AgLiO (Cmmm, orthorhombic) / DFT-r2SCAN / N(E) within ~0.4 eV of E_F 0.090 states/eV per atom / maximum zone-centre vibrational frequency of the computational cell 636.1 cm⁻¹
NiFeCo2Zr8 (P422, tetragonal) / HSE03 / N(E) within ~0.4 eV of E_F 0.820 states/eV per atom